First-principles data

We ran HSE06@PBE on AlInN2 (space group R-3m) (+1% biaxial strain in the (0001) plane, other dimensions held) and found that its calculated minimum direct energy gap is 3.327 eV. As measured, Al0.5In0.5N (alloy, wurtzite, P63mc) has an optical gap of 2.56 eV (film, sputtered on sapphire, degenerate n-type 10^20-10^21 cm-3, Burstein-Moss shifted). We ran GGA-PBE on an ultrathin sheet of PtHfS2Te2 (+0.75% uniaxial strain along a shortest lattice vector) and found that its a is 3.752 Å, its b-axis lattice constant is 6.262 Å, its average nearest-neighbor distance ⟨d_NN⟩ is 2.571 Å, its z_max − z_min of the atomic positions is 3.771 Å, its minimum first-shell coordination distance d_min of Hf is 2.542 Å and its longest Hf–neighbour distance in the first coordination sphere is 2.542 Å.